{"compound": "aqueous half-reaction [Ru(OH)3(H2O)3] + H⁺ + e⁻ ⇌ [Ru(OH)2(H2O)4]", "method": "ωB97M-V/SMD//B3LYP-D4 with 12 explicit outer waters", "remark": "the method's mean absolute error on like measurements is 0.19 V", "standard reduction potential vs SHE [V]": -0.07}